Computed values

optB88-vdW gives monoclinic GaLa3Si (No. 11) (remark: doubtful: it includes the strain energy of another functional's geometry) a formation energy of -0.47 eV/atom.

DFT-r2SCAN predicts that hexagonal CuRh3 (No. 187) has a formation energy of 0.07 eV/atom.

DFT-HSE06 gives monoclinic Ag2Cr2SbS6 (No. 12) a formation energy of -0.56 eV/atom.

DFT-r2SCAN predicts that SrFeRuO6 (P312) has a formation energy of -1.70 eV/atom.

DFT-r2SCAN gives alpha′-InAg3 a formation energy of -0.03 eV/atom.

MS-B86bl predicts that MgSnSi2O6 (C2/c) (remark: doubtful: it includes the strain energy of another functional's geometry) has a formation energy of -2.33 eV/atom.

DFT-r2SCAN gives tetragonal OsRbCsO4 (No. 82) a formation energy of -1.49 eV/atom.

DFT-r2SCAN gives orthorhombic Al3SbAs2 (No. 63) a formation energy of -0.18 eV/atom.

r²SCAN+rVV10 gives tetragonal CoMnSe2 (No. 115) (remark: doubtful: it includes the strain energy of another functional's geometry) a formation energy of -0.34 eV/atom.

rev-vdW-DF2 predicts that Nb2RuSi2 (P4/mbm) (remark: doubtful: it includes the strain energy of another functional's geometry) has a formation energy of -0.55 eV/atom.

DFT (LDA) predicts that an atomically thin sheet of tetragonal CuTlSe (No. 129) (layer number N = 1) (remark: doubtful: it includes the strain energy of another functional's geometry) has a formation energy of -0.11 eV/atom.

SevenNet-0 (machine-learned potential) gives tetragonal ZnRhHf2 (No. 123) a formation energy of -0.53 eV/atom.

MACE-MPA-0 (machine-learned potential) gives hexagonal In2CoZr6 (No. 189) a formation energy of -0.28 eV/atom.

DFT (LDA) gives an atomically thin sheet of monoclinic Ge3S2I2 (No. 12) (layer number N = 1) (remark: doubtful: it includes the strain energy of another functional's geometry) a formation energy of -0.40 eV/atom.

DFT (LDA) predicts that monoclinic AlMg2NaSeS3 (No. 8) has a formation energy of -1.32 eV/atom.

DFT (LDA) gives monoclinic Al6Ni2AuPt3Zr4Hf2 (No. 8) (remark: doubtful: it includes the strain energy of another functional's geometry) a formation energy of -0.87 eV/atom.

DFT-PBEsol predicts that tetragonal NiCrSrP2 (No. 119) has a formation energy of -0.83 eV/atom.

r²SCAN+SOC predicts that TaW2Mo (Immm) has a formation energy of -0.12 eV/atom.

PET-OMat-S (machine-learned potential) gives triclinic WTa (No. 2) a formation energy of -0.07 eV/atom.

In the lab, CaSi2 (R-3m) shows a formation enthalpy of -151 kJ/mol (C12, 298 K). DFT-HSE06 gives 6R-calcium disilicide (No. 166) (remark: doubtful: it includes the strain energy of another functional's geometry) a formation energy of -0.37 eV/atom.

DFT-r2SCAN gives Ta2Mo3 (P4/mmm) a formation energy of -0.18 eV/atom.

DFT-PBEsol gives monoclinic Au4Y3LaGe4 (No. 12) a formation energy of -0.87 eV/atom.

DFT-HSE06 predicts that monoclinic NbTaFeO6 (No. 8) has a formation energy of -2.62 eV/atom.

OFR2 gives scheelite LuLF (remark: doubtful: it includes the strain energy of another functional's geometry) a formation energy of -3.71 eV/atom.